With DFT (r2SCAN), we obtain for monoclinic AlGa4BeIr6 in P2_1 a volume of 13.8 A^3/atom.
Calculations on orthorhombic ordered CdTe0.5Se0.5 in Cmmm with r2SCAN+rVV10 yield a net magnetic moment μ of 0.00 μB per atom.
Calculations on monoclinic Cd2MgO3 in C2/m with HSEsol yield a ΔH_f of -1.64 eV/atom.
Calculations on rhombohedral HfCdO3 in R-3 with DFT (r2SCAN) yield a K_0 of 157 GPa.
With hybrid DFT (HSE06), we obtain for triclinic TcSn4Ti14PbO40 in P-1 a calculated bandgap of 2.42 eV.
Calculations on HfZr3O in Pm-3m with DFT (r2SCAN) yield a shear modulus of 73 GPa and a Young's modulus E of 186 GPa.
Calculations on rhombohedral Zr25Ni2Br48 in R3m with r2SCAN+rVV10 yield a K_0 of 36 GPa.
Calculations on NaHf3N4 in P63/mmc with DFT (r2SCAN) yield a volume of 12.4 A^3/atom.